DFT results

a-InGaZnO$_{4}$ cooled at a rate of 3 × 10¹² K/s, O atom (bonded to 1 In, 1 Ga and 1 Zn; 3.60 Å from the defect) at interstitial H (charge -1; as H on metal; nearest metals Zn at 1.6 Å, Ga at 1.7 Å, Zn at 3.0 Å, Ga at 3.2 Å and In at 3.3 Å); r2SCAN (remark: such values missed their lab check; a learned potential made the glass; usually not the lowest form at this charge); ¹⁷O quadrupole coupling constant (C_Q) 5.19 MHz; EFG asymmetry parameter η 0.41
amorphous In-Ga oxide (In:Ga = 1:5), O atom (bonded to 3 Ga; 2.67 Å from the defect) at an O vacancy holding one H (charge +1; as H on metal; the missing O was bonded to 3 Ga; nearest metals Ga at 1.8 Å, Ga at 2.0 Å, Ga at 2.1 Å, Ga at 3.1 Å and Ga at 3.6 Å); r2SCAN (remark: such values missed their lab check; a learned potential made the glass); ¹⁷O quadrupole coupling constant (C_Q) 5.44 MHz; EFG asymmetry parameter η 0.10
amorphous mixed oxide of indium, gallium and zinc in the atomic proportions 1:3:6, O atom (bonded to 1 In, 1 Ga and 2 Zn; 2.79 Å from the defect) at interstitial H (charge -1; as H on metal; nearest metals In at 1.8 Å, Zn at 1.9 Å, Zn at 2.5 Å, Zn at 3.0 Å and Zn at 3.0 Å); HSE06 on r2SCAN geometries (remark: such values missed their lab check; a learned potential made the glass; usually not the lowest form at this charge); ¹⁷O quadrupole coupling constant (C_Q) 3.46 MHz
amorphous In-Ga-Zn oxide (In:Ga:Zn = 10:1:1), O atom (bonded to 3 In; 3.93 Å from the defect) at interstitial H (charge +1; as a hydroxyl; nearest metals In at 2.5 Å, In at 2.6 Å, In at 2.6 Å, In at 2.7 Å and In at 3.2 Å); HSE06 on r2SCAN geometries (remark: such values missed their lab check; a learned potential made the glass); ¹⁷O quadrupole coupling constant (C_Q) 5.08 MHz
amorphous Ga-Zn-O with Ga:Zn = 1:2, O atom (bonded to 1 Ga and 3 Zn; 3.07 Å from the defect) at an O vacancy holding one H (charge -1; as H on metal; the missing O was bonded to 3 Ga; nearest metals Ga at 1.5 Å, Ga at 1.9 Å, Ga at 2.0 Å, Zn at 2.5 Å and Zn at 3.4 Å); r2SCAN (remark: such values missed their lab check; a learned potential made the glass; it may ionize in a larger cell; metals trap two of the electrons, and in HSE06 such forms are almost never as stable as charge +1); ¹⁷O quadrupole coupling constant (C_Q) -3.82 MHz; EFG asymmetry parameter η 0.20
amorphous Ga-Zn-O with Ga:Zn = 5:1, O atom (bonded to 2 Ga and 1 Zn; 3.69 Å from the defect) at an O vacancy holding two H (charge +2; as one H on metal and a hydroxyl; the missing O was bonded to 3 Ga; nearest metals Ga at 1.8 Å, Ga at 1.8 Å, Ga at 2.5 Å, Ga at 3.3 Å and Ga at 3.4 Å); LAK on r2SCAN geometries (remark: such values missed their lab check; a learned potential made the glass); ¹⁷O quadrupole coupling constant (C_Q) 4.87 MHz
amorphous Ga-Zn-O with Ga:Zn = 2:1, O atom (bonded to 2 Ga and 1 Zn; 3.39 Å from the defect) at interstitial H (charge -1; as a hydroxyl; nearest metals Ga at 2.5 Å, Ga at 2.7 Å, Ga at 3.1 Å, Ga at 3.3 Å and Ga at 3.3 Å); HSE06 on r2SCAN geometries (remark: such values missed their lab check; a learned potential made the glass; metals trap two of the electrons; includes a lasting rearrangement of the glass); ¹⁷O quadrupole coupling constant (C_Q) 5.61 MHz
amorphous In-Zn-O with In:Zn = 2:1, O atom (bonded to 2 In and 1 Zn; to 3 In and 1 Zn without the defect; 3.92 Å from the defect) at interstitial H (charge +1; as a hydroxyl; nearest metals Zn at 2.3 Å, Zn at 2.4 Å, In at 2.7 Å, Zn at 2.9 Å and In at 2.9 Å); r2SCAN (remark: such values missed their lab check; a learned potential made the glass); ¹⁷O quadrupole coupling constant (C_Q) 2.51 MHz; EFG asymmetry parameter η 0.71
amorphous mixed oxide of indium, gallium and zinc in the atomic proportions 3:1:1, O atom (bonded to 3 In; 3.30 Å from the defect) at an O vacancy (charge +2; the missing O was bonded to 4 In; nearest metals In at 2.2 Å, In at 2.5 Å, In at 2.6 Å, In at 2.7 Å and In at 3.1 Å); HSE06 on r2SCAN geometries (remark: such values missed their lab check; a learned potential made the glass); ¹⁷O quadrupole coupling constant (C_Q) 5.52 MHz
amorphous In-Ga-Zn oxide (In:Ga:Zn = 2:1:1), O atom (bonded to 3 Ga; 3.51 Å from the defect) at an O vacancy (charge +2; the missing O was bonded to 2 Ga and 1 Zn; nearest metals Ga at 1.8 Å, Zn at 1.9 Å, Ga at 2.7 Å, Ga at 2.7 Å and Ga at 3.4 Å); LAK on r2SCAN geometries (remark: such values missed their lab check; a learned potential made the glass); ¹⁷O quadrupole coupling constant (C_Q) 5.19 MHz
amorphous mixed oxide of indium, gallium and zinc in the atomic proportions 1:2:1, O atom (bonded to 1 In, 2 Ga and 1 Zn at 1.86 to 2.35 Å), defect-free, quenched sample 8; r2SCAN with semicore states (remark: such values missed their lab check; a learned potential made the glass); ¹⁷O quadrupole coupling constant (C_Q) 1.97 MHz
amorphous In-Zn oxide (In:Zn = 5:1), O atom (bonded to 4 In; 3.71 Å from the defect) at an O vacancy holding two H (charge +2; as one H on metal and a hydroxyl; the missing O was bonded to 2 In and 1 Zn; nearest metals Zn at 1.8 Å, In at 2.2 Å, In at 2.5 Å, In at 3.4 Å and In at 3.4 Å); HSE06 on r2SCAN geometries (remark: such values missed their lab check; a learned potential made the glass); ¹⁷O quadrupole coupling constant (C_Q) 2.77 MHz
amorphous In-Zn-O with In:Zn = 1:5, O atom (bonded to 2 In and 2 Zn; 2.68 Å from the defect) at an O vacancy holding two H (charge 0; as two H on metals; the missing O was bonded to 2 In and 2 Zn; nearest metals Zn at 1.9 Å, In at 2.2 Å, In at 2.5 Å, Zn at 2.7 Å and Zn at 3.6 Å); LAK on r2SCAN geometries (remark: such values missed their lab check; a learned potential made the glass); ¹⁷O quadrupole coupling constant (C_Q) 3.16 MHz
amorphous Ga-Zn-O with Ga:Zn = 1:1, O atom (bonded to 2 Ga and 1 Zn at 1.87 to 1.97 Å), defect-free, quenched sample 3; LAK on r2SCAN geometries (remark: such values missed their lab check; a learned potential made the glass); ¹⁷O quadrupole coupling constant (C_Q) 3.69 MHz
amorphous In-Ga-Zn oxide (In:Ga:Zn = 2:3:1), O atom (bonded to 1 In, 2 Ga and 1 Zn at 1.94 to 2.30 Å), defect-free, quenched sample 6; r2SCAN with semicore states (remark: such values missed their lab check; a learned potential made the glass); ¹⁷O quadrupole coupling constant (C_Q) 2.59 MHz
amorphous mixed oxide of indium, gallium and zinc in the atomic proportions 1:4:1, O atom (bonded to 1 In, 2 Ga and 1 Zn; 3.21 Å from the defect) at interstitial H (charge -1; as a hydroxyl; nearest metals Zn at 2.4 Å, Ga at 2.5 Å, In at 2.6 Å, Zn at 2.7 Å and Zn at 2.7 Å); r2SCAN (remark: such values missed their lab check; a learned potential made the glass; it may ionize in a larger cell; metals trap two of the electrons, and in HSE06 such forms are almost never as stable as charge +1); ¹⁷O quadrupole coupling constant (C_Q) 3.88 MHz; EFG asymmetry parameter η 0.77